* C2Ta2V (R-3m): r²SCAN computed band gap 0.00 eV
* O16P3VZn6 (P1): r²SCAN volume 12.9 Å³ per atom
* AuSe2Sn3 (P-3m1), (0001) surface: r²SCAN+rVV10 surface energy 0.40 J/m²
* Cs2S4Zn3 (Ibam): r²SCAN energy of formation -1.18 eV per atom